Calculated properties

compound & symmetry & case & theory & remark & result \\
\hline
4H-SiC & P63mc, #186 & vacancy–As defect pair (V_{Si}–As_{Si}), in its lowest form at each charge & DD-r2SCAN & not checked against measurements & algebraically smallest eigenvalue of P_ij, the elastic dipole tensor, in the -2 charge state with E_F at the valence-band edge (positive if the crystal expands) 3.0 eV; median eigenvalue of P_ij for q = -2 and E_F = E_v (positive = lattice expansion) 7.8 eV; largest eigenvalue of the defect force-dipole tensor at charge -2, with the Fermi level at the valence band edge (positive when the defect expands the lattice) 15.0 eV \\
beta-Si3N4 & - & H–Ti defect pair (H_{i}–Ti_{Si}), in its lowest form at each charge & HSE06 hybrid DFT & the supercell may bias an open shell's anisotropy; not checked against measurements & minimum principal component of the elastic dipole tensor for q = 0 (positive = expansive) 8.6 eV; middle principal value of the elastic dipole tensor P_ij at q = 0 (positive = expands the crystal) 20.2 eV; elastic dipole tensor, max. principal value (q = 0, > 0 for expansion) 21.3 eV \\
sinoite (Si2N2O) & - & C interstitial, in the lowest form on its migration path & r2SCAN meta-GGA & a rival form or path lies close; not checked against measurements & minimum principal component of the elastic dipole tensor for q = 0 (positive = expansive) 2.7 eV; middle principal value of the elastic dipole tensor P_ij at q = 0 (positive = expands the crystal) 6.2 eV; elastic dipole tensor, max. principal value (q = 0, > 0 for expansion) 10.8 eV \\
alpha-Al2O3 & - & La–C defect pair (La_{Al}–C_{Al}), in its lowest form at each charge & r2SCAN meta-GGA & the supercell may bias an open shell's anisotropy; not checked against measurements & minimum principal component of the elastic dipole tensor for q = 0 (positive = expansive) 18.4 eV; middle principal value of the elastic dipole tensor P_ij at q = 0 (positive = expands the crystal) 31.1 eV; elastic dipole tensor, max. principal value (q = 0, > 0 for expansion) 48.0 eV \\
Si & - & N–Au defect pair (N_{Si}–Au_{Si}), in its lowest form at each charge & DD-r2SCAN & - & algebraically smallest eigenvalue of P_ij, the elastic dipole tensor, in the -1 charge state with E_F at the valence-band edge (positive if the crystal expands) -18.4 eV; median eigenvalue of P_ij for q = -1 and E_F = E_v (positive = lattice expansion) -9.7 eV; largest eigenvalue of the defect force-dipole tensor at charge -1, with the Fermi level at the valence band edge (positive when the defect expands the lattice) -4.8 eV \\
AlN & - & Y–Sc defect pair (Y_{Al}–Sc_{Al}), in its lowest form at each charge & r2SCAN meta-GGA & not checked against measurements & algebraically smallest eigenvalue of P_ij, the elastic dipole tensor, in the -1 charge state with E_F at the valence-band edge (positive if the crystal expands) 20.5 eV; median eigenvalue of P_ij for q = -1 and E_F = E_v (positive = lattice expansion) 32.9 eV; largest eigenvalue of the defect force-dipole tensor at charge -1, with the Fermi level at the valence band edge (positive when the defect expands the lattice) 35.7 eV \\
low quartz (SiO2) & - & N–Hf defect pair (N_{O}–Hf_{Si}), in its lowest form at each charge & HSE06 hybrid DFT & the supercell may bias an open shell's anisotropy; not checked against measurements & algebraically smallest eigenvalue of P_ij, the elastic dipole tensor, in the +1 charge state with E_F at the valence-band edge (positive if the crystal expands) -7.9 eV; median eigenvalue of P_ij for q = +1 and E_F = E_v (positive = lattice expansion) 1.6 eV; largest eigenvalue of the defect force-dipole tensor at charge +1, with the Fermi level at the valence band edge (positive when the defect expands the lattice) 12.5 eV \\
monoclinic HfO2 & - & Y–Sc defect pair (Y_{Hf}–Sc_{Hf}), in its lowest form at each charge & DD-r2SCAN & the pair may not be bound; not checked against measurements & algebraically smallest eigenvalue of P_ij, the elastic dipole tensor, in the -2 charge state with E_F at the valence-band edge (positive if the crystal expands) 7.9 eV; median eigenvalue of P_ij for q = -2 and E_F = E_v (positive = lattice expansion) 9.2 eV; largest eigenvalue of the defect force-dipole tensor at charge -2, with the Fermi level at the valence band edge (positive when the defect expands the lattice) 18.5 eV \\